According to HSE, Cu2HfIn (Fm-3m) (r2SCAN structure) has a ρ₀λ figure of merit in the constant-mean-free-path approximation of 12.7 ×10⁻¹⁶ Ω m².

At the HSE level, Ni2LaB2C (#139) (geometry optimized at the r²SCAN level) shows a resistivity–mean free path product for transport along a, constant-λ approximation of 10.1 ×10⁻¹⁶ Ω m², a ρ₀λ product along c (constant mean free path approximation) of 21.2 ×10⁻¹⁶ Ω m² and a product of bulk resistivity and electron mean free path ρ_0λ (constant λ, conductivity averaged over directions) of 12.2 ×10⁻¹⁶ Ω m².